DFT results

Within transition-state theory on rev-vdW-DF2//r²SCAN+rVV10 (no better than guessing on published processes), the initial uptake of RuO4 with no inhibitor on bare Ru(0001) versus amorphous SiO2 with 4.1 F per nm² (10 Pa precursor partial pressure) (remark: this method missed its lab check on sticking probabilities; first steps on ideal surfaces, not a film's selectivity; one patch of a glass that a learned potential made; the limits are for a further step that takes 1 s or no time; the slab has a lower form; this approach missed its lab check on selectivity; uptake on Ru(0001) may be too high; uptake on fluorinated SiO2 may be too high) is found to have a lower limit of log10 of the uptake rate on Ru(0001) over that on fluorinated SiO2 (150 °C) of 12.4, a lower limit of log10 of the uptake rate on Ru(0001) over that on fluorinated SiO2 (250 °C) of 10.8, a lower limit of log10 of the uptake rate on Ru(0001) over that on fluorinated SiO2 (350 °C) of 9.7, a upper limit of log10 of the uptake rate on Ru(0001) over that on fluorinated SiO2 (150 °C) of 25.1, a upper limit of log10 of the uptake rate on Ru(0001) over that on fluorinated SiO2 (250 °C) of 23.5 and a upper limit of log10 of the uptake rate on Ru(0001) over that on fluorinated SiO2 (350 °C) of 22.4.